Relaxed structures from a DFT study of Al on Hf's site near the interface of amorphous HfO2 on amorphous InGaZn4O7

They can include metastable forms and reference structures, such as a clean host or a free molecule. Learned potentials proposed many of the starting structures, and made any amorphous part.

A periodic cell (AlGa11Hf39In11O157Zn44, charge +3), relaxed in r2SCAN:
263
Lattice="11 0 0 0 11 0 0 0 26.5684" pbc="T T T"
O 4.399 8.605 0.119
O 10.938 7.115 0.553
O 2.944 6.474 0.656
In 1.429 2.524 0.85
O 9.695 9.483 0.894
O 6.731 8.941 0.96
Zn 0.121 10.789 1.039
Zn 7.331 7.098 1.13
O 6.165 5.539 1.319
O 1.881 9.984 1.317
Zn 5.91 1.785 1.444
Zn 2.86 8.367 1.444
O 1.261 4.484 1.476
O 5.176 10.974 1.498
In 7.971 10.488 1.619
O 10.828 1.565 2.021
Zn 4.404 6.011 1.982
Zn 3.312 0.065 2.107
Zn 10.144 7.91 2.194
O 7.774 1.441 2.286
O 2.607 1.851 2.462
O 5.367 3.248 2.553
Zn 5.495 9.14 2.557
O 8.859 4.125 2.687
Zn 6.896 4.364 2.723
Ga 9.27 2.359 2.778
O 8.392 7.25 2.79
O 4.201 7.792 2.877
Zn 1.441 5.174 3.227
O 3.435 5.4 3.603
O 7.016 9.955 3.593
Zn 0.961 1.834 3.713
In 3.702 3.206 3.744
O 0.081 6.508 3.657
O 10.228 9.164 3.926
O 3.965 10.561 3.965
In 9.023 5.71 4.135
Zn 5.748 0.216 4.42
O 1.686 3.518 4.435
O 9.93 1.876 4.511
Zn 8.183 8.718 4.514
O 7.053 4.875 4.628
Ga 3.573 7.017 4.636
O 2.163 8.355 4.555
Zn 10.125 10.943 4.706
Ga 0.383 7.95 4.783
O 5.009 2.063 5.022
O 1.251 0.299 5.081
Ga 2.719 10.03 5.151
Zn 6.359 3.348 5.509
O 8.237 7.183 5.681
O 5.029 7.387 5.708
Zn 1.027 4.676 5.921
O 10.024 4.956 5.875
Zn 9.543 3.056 6.115
Zn 6.49 6.141 6.112
O 8.832 10.387 6.06
O 2.365 6.096 6.213
O 5.951 10.84 6.413
Ga 1.161 1.342 6.643
O 0.073 7.942 6.597
O 7.742 2.418 6.735
Zn 4.648 1.333 6.779
Zn 5.28 8.954 6.835
Ga 7.645 0.502 6.928
O 0.438 2.99 6.94
O 5.334 4.511 6.881
O 3.248 9.491 6.878
In 9.444 6.549 7.341
Zn 10.128 9.58 7.315
O 2.833 1.133 7.394
Zn 3.688 5.321 7.471
Zn 1.991 7.685 7.545
O 0.072 0.287 7.703
O 7.593 5.545 7.986
O 6.24 8.338 8.434
O 5.191 2.051 8.528
In 6.555 3.681 8.452
Ga 2.667 10.469 8.475
O 7.686 0.276 8.739
Zn 0.612 3.88 8.737
O 9.301 8.403 8.693
O 10.669 5.575 8.763
O 3.474 6.897 8.755
O 2.572 4.177 8.912
O 1.483 9.089 8.894
Zn 3.283 2.394 9.229
Ga 0.233 0.926 9.442
Zn 5.755 0.536 9.569
In 6.741 6.495 9.643
O 4.194 10.26 9.621
Zn 4.537 8.312 9.675
O 2.041 0.799 9.819
In 7.654 9.368 9.841
O 10.673 2.59 9.867
O 5.333 4.947 10.073
In 10.818 8.889 10.167
Zn 8.274 1.367 10.429
O 7.353 3.134 10.43
In 3.261 5.585 10.431
O 10.099 10.859 10.362
Ga 10.319 5.907 10.517
O 8.459 6.105 10.902
O 6.196 8.062 10.95
O 0.543 7.173 11.043
O 6.893 0.033 11.081
O 4.003 2.184 11.094
Zn 5.553 3.397 11.388
In 3.361 0.069 11.512
O 8.968 8.862 11.513
Zn 8.458 4.255 11.632
O 3.696 7.392 11.584
Zn 10.779 2.619 11.838
O 10.497 4.557 11.769
Zn 1.978 8.127 12.113
O 1.606 10.029 12.111
O 2.438 4.726 12.184
Zn 9.548 10.607 12.244
O 9.102 1.567 12.287
Zn 2.723 2.722 12.492
Zn 8.3 7.368 12.556
Ga 5.162 8.023 12.602
O 4.768 9.862 12.628
Zn 6.478 10.81 12.939
O 1.009 1.956 13.129
O 5.183 4.005 13.232
Zn 0.673 5.374 13.155
O 6.518 7.004 13.431
O 3.659 0.975 13.494
O 8.256 4.076 13.561
O 1.457 7.157 13.704
Zn 1.131 0.067 13.793
O 6.537 1.617 13.8
Ga 8.283 2.242 13.85
Zn 3.536 4.979 13.819
O 9.592 6.615 13.892
O 10.272 9.991 13.904
Zn 6.566 5.069 13.99
Zn 10.755 8.118 14.252
O 7.202 9.551 14.254
O 2.927 3.169 14.471
O 4.488 8.203 14.61
Zn 4.115 10.266 14.56
Hf 4.814 2.239 14.725
O 0.107 4.157 14.709
O 2.2 9.805 14.902
Al 1.261 2.777 15.069
O 9.257 1.445 15.178
Hf 9.408 5.154 15.319
Hf 2.569 7.716 15.375
Hf 8.75 10.316 15.354
O 3.093 5.779 15.504
Hf 6.569 7.809 15.518
O 1.067 1.03 15.562
O 7.346 5.874 15.616
O 4.761 0.649 15.997
O 5.088 3.766 16.068
O 0.638 7.947 16.086
O 8.483 8.342 16.137
O 8.224 3.728 16.207
O 7.521 0.412 16.555
O 10.279 10.023 16.61
O 1.781 3.33 16.774
Hf 1.32 10.302 16.826
O 5.417 6.566 16.98
O 5.844 9.089 16.954
O 9.859 5.989 17.114
O 2.906 8.775 17.138
Hf 8.723 2.032 17.186
Hf 3.357 4.606 17.169
Hf 6.622 4.719 17.353
Hf 10.135 8 17.444
Hf 5.834 0.04 17.652
O 1.967 0.717 18.026
O 10.213 3.484 18.093
Hf 4.48 7.911 18.153
O 10.171 1.004 18.267
O 7.244 2.846 18.304
O 2.988 6.239 18.344
Hf 0.91 2.338 18.455
O 4.901 4.273 18.512
O 0.401 9.356 18.593
O 7.697 5.829 18.742
O 8.799 8.636 18.921
O 7.489 0.259 19.001
O 4.732 9.852 18.965
O 5.087 1.478 19.197
O 2.329 3.804 19.18
Hf 9.574 5.114 19.186
O 0.27 6.817 19.308
Hf 9.348 10.583 19.557
O 5.626 7.4 19.811
Hf 4.19 3.222 20.084
Hf 1.843 5.674 20.089
Hf 7.203 1.982 20.265
Hf 7.661 7.646 20.261
O 8.634 3.638 20.382
Hf 1.072 8.772 20.353
O 0.643 1.995 20.484
O 2.394 10.314 20.556
Hf 4.363 10.958 20.553
O 10.951 4.658 20.735
O 2.728 7.564 20.663
O 8.982 1.135 20.809
O 8.964 6.372 20.97
O 10.87 10.334 21.028
O 5.902 3.384 21.109
O 3.342 1.659 21.19
O 3.581 4.991 21.189
O 8.345 9.512 21.278
O 6.177 0.509 21.418
Hf 10.028 2.739 21.542
Hf 4.698 7.36 21.651
Hf 1.582 0.723 21.827
O 4.72 9.421 21.884
O 10.963 7.968 22.044
O 6.722 7.954 22.136
O 1.4 5.913 22.319
Hf 10.232 5.901 22.482
O 5.793 5.862 22.627
O 7.888 2.521 22.703
Hf 6.633 10.006 22.663
Hf 9.924 9.832 22.845
O 10.838 1.16 22.936
O 1.747 3.237 22.957
Hf 6.528 4.032 22.951
O 1.577 9.734 23.015
Hf 2.963 4.687 23.142
O 10.326 3.927 23.195
O 3.583 7.215 23.352
Hf 1.561 7.705 23.434
O 8.298 5.432 23.516
O 4.628 3.477 23.629
O 8.306 10.853 23.555
O 2.368 0.98 23.791
O 8.865 8.215 23.755
Hf 7.111 7.074 24.094
O 5.743 0.617 24.233
Hf 0.56 2.461 24.482
O 10.985 6.727 24.475
O 6.085 8.889 24.481
Hf 7.741 1.436 24.653
Hf 4.054 1.869 24.832
Zn 9.126 4.083 24.847
O 10.765 9.682 24.77
O 2.466 5.642 24.874
O 7.167 3.527 24.99
Hf 1.834 10.421 25.037
O 9.529 2.136 25.117
O 5.608 6.096 25.25
O 2.175 8.401 25.25
Hf 3.903 7.129 25.476
O 2.423 2.888 25.605
Hf 9.852 8.095 25.649
O 10.998 4.092 25.721
O 3.682 0.029 25.754
O 8.152 7.049 25.928
O 0.786 0.899 26.034
Hf 5.562 10.165 26.043
O 7.315 0.315 26.307
Zn 5.924 4.413 26.27
O 5.177 2.605 26.375
Hf 1.082 5.644 26.406

A periodic cell (AlGa11Hf39In11O157Zn44, net moment 1 μB), relaxed in r2SCAN:
263
Lattice="11 0 0 0 11 0 0 0 26.5684" pbc="T T T"
O 4.379 8.611 0.131
O 10.941 7.109 0.531
O 2.941 6.475 0.656
In 1.463 2.493 0.839
O 9.717 9.489 0.848
O 6.768 8.965 0.903
Zn 0.167 10.767 1.042
Zn 7.338 7.103 1.101
O 6.172 5.542 1.315
Zn 5.895 1.786 1.416
Zn 2.858 8.362 1.449
O 1.274 4.461 1.468
O 1.852 9.95 1.538
O 5.156 10.973 1.513
In 7.989 10.508 1.563
O 10.856 1.559 2.022
Zn 4.419 6.011 1.961
Zn 3.322 0.052 2.17
Zn 10.164 7.916 2.165
O 7.8 1.434 2.299
O 2.619 1.855 2.479
Zn 5.54 9.139 2.495
O 5.397 3.228 2.581
O 8.895 4.115 2.684
Zn 6.918 4.359 2.701
Ga 9.298 2.35 2.774
O 8.423 7.246 2.776
O 4.244 7.796 2.873
Zn 1.463 5.157 3.219
O 3.446 5.414 3.607
O 0.111 6.497 3.646
O 7.048 9.95 3.573
Zn 0.984 1.829 3.721
In 3.735 3.205 3.744
O 10.258 9.161 3.903
O 3.989 10.578 4.02
In 9.043 5.702 4.127
Zn 5.791 0.225 4.389
Zn 8.206 8.672 4.442
O 9.959 1.869 4.516
O 1.716 3.516 4.452
O 7.086 4.873 4.63
Ga 3.632 7.043 4.595
O 2.193 8.339 4.583
Zn 10.142 10.927 4.712
Ga 0.402 7.943 4.765
O 5.029 2.054 5.042
O 1.263 0.287 5.109
Ga 2.737 10.021 5.175
Zn 6.368 3.355 5.487
O 8.28 7.187 5.675
O 5.055 7.371 5.714
Zn 1.05 4.673 5.939
O 10.051 4.95 5.87
Zn 9.563 3.058 6.11
Zn 6.531 6.133 6.11
O 8.903 10.387 6.104
O 2.378 6.075 6.285
O 6.012 10.84 6.392
O 0.088 7.924 6.574
Ga 1.172 1.339 6.664
O 7.771 2.412 6.743
Zn 4.673 1.301 6.779
Zn 5.372 8.973 6.753
Ga 7.698 0.494 6.938
O 5.349 4.487 6.892
O 3.308 9.48 6.884
O 0.454 2.987 6.959
In 9.472 6.556 7.34
O 2.85 1.118 7.404
Zn 10.206 9.562 7.366
Zn 3.709 5.287 7.498
Zn 2.003 7.649 7.548
O 0.08 0.31 7.74
O 7.627 5.514 7.981
In 6.577 3.639 8.435
O 6.355 8.326 8.354
O 5.225 2.002 8.528
Ga 2.682 10.446 8.465
O 9.403 8.38 8.744
O 7.716 0.255 8.752
Zn 0.642 3.858 8.767
O 10.655 5.525 8.768
O 1.465 9.081 8.823
O 2.607 4.14 8.904
O 3.5 6.881 8.858
Zn 3.315 2.353 9.242
Ga 0.25 0.914 9.486
Zn 4.648 8.332 9.461
Zn 5.786 0.504 9.593
In 6.754 6.432 9.633
O 4.223 10.236 9.579
O 2.061 0.75 9.837
In 7.716 9.317 9.808
O 10.753 2.582 9.948
O 5.353 4.874 10.045
In 10.943 8.914 10.288
Zn 8.286 1.343 10.445
O 7.369 3.098 10.423
O 10.107 10.848 10.403
In 3.294 5.49 10.471
Ga 10.307 5.876 10.518
O 8.444 6.079 10.914
O 6.08 7.979 10.868
O 0.574 7.098 11.039
O 4.018 2.129 11.089
O 6.929 10.966 11.099
Zn 5.559 3.335 11.387
O 8.947 8.809 11.511
In 3.366 10.994 11.512
Zn 8.439 4.221 11.657
O 10.44 4.534 11.794
Zn 10.808 2.605 11.941
O 1.608 9.808 11.917
O 2.301 4.579 12.119
O 3.715 6.912 12.067
Zn 2.064 7.948 12.137
Zn 9.37 10.583 12.245
O 9.088 1.57 12.312
Zn 2.687 2.628 12.528
Zn 8.304 7.33 12.58
Ga 5.172 7.953 12.573
O 4.724 9.743 12.553
Zn 6.361 10.792 12.948
O 5.157 4.013 13.191
Zn 0.631 5.367 13.16
O 0.977 1.853 13.282
O 3.721 0.937 13.461
O 6.523 7.008 13.452
O 8.214 4.068 13.587
Zn 1.024 10.899 13.578
Zn 3.492 5.075 13.654
O 6.518 1.614 13.781
O 1.38 7.156 13.762
Ga 8.263 2.234 13.883
O 9.573 6.597 13.911
O 10.218 9.972 13.87
Zn 6.512 5.051 14.039
O 7.172 9.566 14.249
Zn 10.714 8.111 14.309
O 2.924 3.204 14.477
Zn 4.056 10.309 14.619
Hf 4.78 2.27 14.695
O 0.083 4.166 14.72
O 4.481 8.3 14.713
O 2.081 9.912 14.926
Al 1.277 2.844 15.111
O 9.268 1.437 15.195
Hf 9.377 5.146 15.343
Hf 8.717 10.327 15.349
O 3.138 5.852 15.416
Hf 2.568 7.775 15.372
Hf 6.528 7.827 15.533
O 7.33 5.883 15.634
O 4.738 0.725 16.037
O 0.908 1.28 16.046
O 5.147 3.816 16.02
O 0.639 7.985 16.137
O 8.457 8.349 16.125
O 8.215 3.707 16.222
O 7.487 0.442 16.528
O 10.24 10.023 16.59
O 1.828 3.499 16.78
Hf 1.259 10.288 16.845
O 5.381 6.583 16.984
O 5.865 9.115 16.988
Hf 3.417 4.714 17.093
O 9.84 6.019 17.109
Hf 8.704 2.014 17.245
O 2.889 8.812 17.152
Hf 6.63 4.718 17.369
Hf 10.095 8.025 17.451
Hf 5.822 0.088 17.658
O 2.063 0.746 17.976
O 10.218 3.525 18.078
Hf 4.467 7.95 18.159
O 10.175 1.025 18.286
Hf 0.902 2.39 18.344
O 2.984 6.276 18.322
O 7.26 2.91 18.355
O 4.897 4.293 18.485
O 0.365 9.402 18.605
O 7.69 5.863 18.737
O 8.765 8.69 18.909
O 7.522 0.369 18.972
O 4.735 9.885 18.964
O 5.077 1.504 19.19
O 2.308 3.816 19.2
Hf 9.56 5.139 19.185
O 0.266 6.864 19.297
Hf 9.356 10.635 19.561
O 5.615 7.433 19.811
Hf 4.178 3.246 20.058
Hf 1.835 5.683 20.073
Hf 7.216 2.026 20.349
Hf 7.649 7.696 20.27
O 0.671 2.002 20.409
O 8.654 3.674 20.412
Hf 1.061 8.782 20.358
O 2.379 10.353 20.479
Hf 4.357 10.984 20.549
O 2.724 7.589 20.636
O 10.963 4.688 20.705
O 9.002 1.157 20.843
O 8.973 6.422 20.934
O 10.87 10.351 21.029
O 5.875 3.445 21.096
O 3.348 1.68 21.185
O 3.561 5.021 21.175
O 8.332 9.533 21.268
O 6.169 0.511 21.403
Hf 10.098 2.761 21.495
Hf 4.677 7.38 21.655
Hf 1.584 0.741 21.789
O 4.684 9.451 21.884
O 10.94 7.997 22.04
O 6.695 7.992 22.14
O 1.384 5.943 22.305
Hf 10.197 5.904 22.475
O 5.731 5.894 22.634
O 7.755 2.5 22.663
Hf 6.573 10.04 22.707
Hf 9.861 9.861 22.814
O 10.847 1.182 22.89
O 1.715 3.265 22.922
O 1.661 9.728 22.949
Hf 6.516 4.07 22.977
Hf 2.939 4.692 23.126
O 10.282 3.939 23.163
O 3.554 7.262 23.35
O 8.259 5.482 23.44
Hf 1.53 7.723 23.431
O 4.601 3.489 23.627
O 8.269 10.874 23.553
O 2.35 1.008 23.757
O 8.826 8.255 23.755
Hf 7.09 7.078 24.083
O 5.704 0.586 24.217
Hf 0.528 2.471 24.461
O 10.949 6.724 24.452
O 6.036 8.885 24.495
Hf 7.737 1.508 24.629
O 10.783 9.664 24.688
Hf 4.048 1.885 24.843
Zn 9.125 4.135 24.876
O 2.45 5.663 24.862
O 7.172 3.578 24.976
Hf 1.833 10.438 24.957
O 9.536 2.087 25.065
O 5.585 6.112 25.25
O 2.143 8.421 25.254
Hf 3.892 7.156 25.465
O 2.375 2.906 25.575
Hf 9.844 8.098 25.62
O 10.965 4.109 25.71
O 3.643 0.023 25.751
O 8.177 7.013 25.897
O 0.805 0.865 26.034
Hf 5.542 10.18 26.055
O 7.264 0.39 26.304
Zn 5.899 4.398 26.267
O 5.091 2.601 26.372
Hf 1.081 5.628 26.401

A periodic cell (AlGa11Hf39In11O157Zn44, net moment 1 μB), relaxed in r2SCAN:
263
Lattice="11 0 0 0 11 0 0 0 26.5684" pbc="T T T"
O 4.397 8.624 0.134
O 10.956 7.121 0.549
O 2.96 6.486 0.663
In 1.467 2.522 0.847
O 6.777 8.967 0.913
O 9.72 9.494 0.878
Zn 0.149 10.791 1.049
Zn 7.344 7.105 1.112
O 6.178 5.544 1.317
Zn 5.901 1.8 1.442
O 1.876 9.973 1.418
O 1.302 4.484 1.473
Zn 2.871 8.371 1.45
O 5.181 10.983 1.513
In 7.992 10.504 1.596
O 10.848 1.577 2.022
Zn 4.424 5.998 1.971
Zn 3.331 0.064 2.127
Zn 10.146 7.915 2.178
O 7.79 1.439 2.312
O 2.623 1.855 2.472
Zn 5.545 9.138 2.504
O 5.375 3.252 2.577
O 8.883 4.116 2.695
Zn 6.91 4.361 2.711
Ga 9.289 2.353 2.788
O 8.412 7.247 2.787
O 4.248 7.795 2.871
Zn 1.464 5.167 3.226
O 3.446 5.417 3.618
O 0.099 6.486 3.642
O 7.045 9.949 3.583
Zn 0.979 1.828 3.705
In 3.727 3.204 3.755
O 10.257 9.162 3.903
O 3.988 10.561 3.977
In 9.017 5.711 4.134
Zn 5.78 0.222 4.383
O 1.707 3.516 4.439
O 9.95 1.855 4.522
Zn 8.206 8.716 4.519
O 7.063 4.866 4.641
Ga 3.635 7.05 4.588
O 2.187 8.333 4.57
Zn 10.139 10.92 4.738
Ga 0.395 7.934 4.75
O 5.03 2.043 5.032
O 1.266 0.275 5.057
Ga 2.744 10.021 5.148
Zn 6.371 3.336 5.496
O 8.235 7.179 5.687
O 5.037 7.36 5.735
Zn 1.018 4.686 5.918
O 10.015 4.941 5.865
Zn 9.548 3.045 6.114
Zn 6.502 6.115 6.124
O 8.859 10.321 6.083
O 2.357 6.07 6.289
O 6 10.82 6.382
O 0.051 7.874 6.543
Ga 1.171 1.346 6.602
O 7.757 2.392 6.736
Zn 4.69 1.295 6.781
Zn 5.364 8.96 6.778
Ga 7.688 0.468 6.929
O 0.463 2.993 6.908
O 5.312 4.463 6.897
O 3.321 9.473 6.854
O 2.847 1.106 7.322
In 9.422 6.546 7.343
Zn 10.234 9.523 7.356
Zn 3.683 5.285 7.49
Zn 1.98 7.646 7.51
O 10.986 0.342 7.603
O 7.557 5.535 8.018
O 6.326 8.34 8.416
Ga 2.657 10.449 8.406
O 5.193 1.995 8.544
In 6.536 3.65 8.456
O 7.666 0.259 8.741
Zn 0.596 3.834 8.713
O 10.589 5.479 8.738
O 9.394 8.353 8.734
O 1.364 9.125 8.665
O 2.561 4.138 8.91
O 3.476 6.917 8.873
Zn 3.284 2.348 9.213
Ga 0.145 0.896 9.36
Zn 4.611 8.387 9.515
O 4.119 10.263 9.613
Zn 5.696 0.499 9.666
O 1.964 0.785 9.69
In 6.703 6.473 9.687
O 10.544 2.554 9.76
In 7.754 9.348 9.804
O 5.312 4.888 10.07
In 10.984 8.871 10.272
O 10.044 10.803 10.299
Zn 8.268 1.35 10.391
O 7.314 3.092 10.442
In 3.254 5.515 10.445
Ga 10.277 5.823 10.491
O 8.422 6.062 10.926
O 6.011 8.041 10.941
O 0.593 6.995 10.966
O 3.983 2.102 11.085
O 6.919 10.966 11.092
Zn 5.514 3.33 11.398
In 3.018 0.053 11.506
O 8.969 8.796 11.511
Zn 8.423 4.195 11.645
Zn 10.806 2.527 11.733
O 1.538 9.59 11.688
O 10.437 4.455 11.76
O 2.289 4.626 12.123
Zn 2.073 7.843 12.097
O 3.764 6.855 12.155
Zn 9.476 10.585 12.191
O 9.094 1.567 12.274
O 1.198 1.421 12.437
Zn 2.649 2.732 12.437
Zn 8.316 7.33 12.576
O 4.598 9.888 12.586
Ga 5.135 8.034 12.668
Zn 6.356 10.8 12.918
Zn 0.586 5.338 13.148
O 5.131 4.033 13.219
O 3.673 0.942 13.516
O 6.546 7.038 13.465
O 8.208 4.072 13.58
Zn 3.535 5.232 13.578
O 1.39 7.113 13.738
O 6.481 1.636 13.752
Ga 8.248 2.232 13.823
Zn 0.894 0.173 13.916
O 9.614 6.581 13.892
O 10.224 9.993 13.858
Zn 6.534 5.086 14.009
Zn 10.754 8.136 14.25
O 7.145 9.597 14.261
O 2.869 3.058 14.402
Hf 4.812 2.326 14.732
O 0.121 4.114 14.746
O 4.512 8.286 14.667
Zn 4.062 10.286 14.665
O 2.103 9.858 14.896
O 9.215 1.438 15.149
Al 1.341 2.917 15.339
Hf 8.728 10.321 15.347
Hf 9.409 5.168 15.36
O 3.135 5.825 15.402
Hf 2.529 7.782 15.377
Hf 6.551 7.83 15.541
O 0.983 1.21 15.618
O 7.348 5.889 15.642
O 4.774 0.721 16.015
O 5.144 3.823 16.036
O 0.632 7.862 16.093
O 8.477 8.36 16.121
O 8.249 3.737 16.221
O 10.314 10.02 16.537
O 7.547 0.416 16.589
O 1.937 3.495 16.896
Hf 1.317 10.448 16.855
O 5.356 6.569 16.982
O 5.871 9.117 16.992
Hf 3.477 4.805 17.147
O 9.841 6.03 17.125
O 2.901 8.844 17.135
Hf 8.772 2.038 17.193
Hf 6.669 4.715 17.381
Hf 10.152 8.053 17.442
Hf 5.851 0.095 17.681
O 2.002 0.808 18.084
O 10.265 3.532 18.07
Hf 4.473 7.98 18.163
O 10.193 1.024 18.278
O 7.275 2.843 18.303
O 3.007 6.326 18.372
Hf 0.938 2.399 18.537
O 4.934 4.302 18.514
O 0.408 9.419 18.582
O 7.697 5.831 18.732
O 8.802 8.681 18.913
O 7.48 0.281 19.038
O 4.716 9.913 18.961
O 5.099 1.523 19.213
Hf 9.584 5.145 19.19
O 2.318 3.851 19.324
O 0.29 6.867 19.304
Hf 9.357 10.631 19.572
O 5.635 7.462 19.812
Hf 4.201 3.265 20.1
Hf 1.827 5.705 20.154
Hf 7.212 2.007 20.312
Hf 7.672 7.726 20.292
O 8.653 3.663 20.367
Hf 1.072 8.81 20.354
O 0.625 2.027 20.517
O 2.393 10.351 20.564
Hf 4.358 10.995 20.569
O 10.943 4.708 20.746
O 2.715 7.608 20.704
O 8.987 1.149 20.836
O 8.973 6.427 20.942
O 10.873 10.36 21.038
O 5.912 3.433 21.119
O 3.348 1.697 21.196
O 3.619 5.072 21.216
O 8.351 9.533 21.28
O 6.163 0.544 21.44
Hf 10.004 2.77 21.578
Hf 4.701 7.362 21.662
Hf 1.586 0.753 21.847
O 4.712 9.451 21.88
O 10.968 7.993 22.042
O 6.711 7.998 22.156
O 1.41 5.93 22.33
Hf 10.206 5.931 22.499
O 7.886 2.553 22.667
O 5.779 5.891 22.651
Hf 6.59 10.053 22.716
O 10.841 1.176 22.94
O 1.756 3.256 22.947
Hf 9.905 9.868 22.852
Hf 6.562 4.072 22.986
O 1.604 9.752 23.01
O 10.319 3.963 23.209
Hf 2.975 4.685 23.157
O 3.596 7.282 23.368
Hf 1.57 7.73 23.428
O 8.291 5.491 23.457
O 4.641 3.487 23.635
O 8.295 10.887 23.552
O 2.363 1.001 23.796
O 8.864 8.251 23.761
Hf 7.113 7.087 24.095
O 5.74 0.598 24.23
Hf 0.554 2.482 24.486
O 10.987 6.744 24.467
O 6.071 8.898 24.504
Hf 7.775 1.501 24.663
O 10.767 9.704 24.757
Hf 4.072 1.889 24.859
Zn 9.151 4.141 24.908
O 2.482 5.67 24.871
O 7.195 3.574 24.98
Hf 1.841 10.439 25.023
O 9.559 2.102 25.107
O 5.61 6.119 25.258
O 2.156 8.415 25.261
Hf 3.92 7.165 25.478
O 2.41 2.92 25.588
Hf 9.863 8.106 25.643
O 10.997 4.117 25.741
O 3.675 0.032 25.762
O 8.193 7.021 25.91
O 0.819 0.899 26.056
Hf 5.572 10.188 26.067
O 7.311 0.377 26.312
Zn 5.92 4.4 26.271
O 5.124 2.6 26.38
Hf 1.105 5.653 26.408
